compound, system, theory, remark, out-of-plane IR intensity per cell [km/mol]
"Ru(0001), with a quarter layer of O in hcp hollows (2×2)", "band of the rock of CH3 bonded to Ru (2 modes per cell) at the reacting site after the step Pt(MeCp)Me3 → Pt(MeCp)Me2* + Me*, simulation cell of 1.0 nm²", GGA-PBEsol, not checked against measurements; the product may have lower forms, 0.0